Simulation summary

An O atom (bonded to 2 In and 2 Zn; 3.59 Å from the defect) at an O vacancy (charge 0; the missing O was bonded to 3 In and 1 Zn; nearest metals In at 1.7 Å, Zn at 2.0 Å, In at 2.5 Å, In at 2.9 Å and In at 2.9 Å) in a-InGaZnO4 at a low density of 5.53 g/cm³ was studied in HSE06 on r2SCAN geometries (remark: such values missed their lab check; a learned potential made the glass), where its electric quadrupole coupling constant C_Q of the O-17 nucleus equals 2.46 MHz.
An O atom (bonded to 1 In and 2 Zn at 1.88 to 2.12 Å) in amorphous In-Zn oxide (In:Zn = 1:2) (defect-free, quenched sample 2) was studied in HSE06 on r2SCAN geometries (remark: such values missed their lab check; a learned potential made the glass), where its electric quadrupole coupling constant C_Q of the O-17 nucleus equals 3.90 MHz.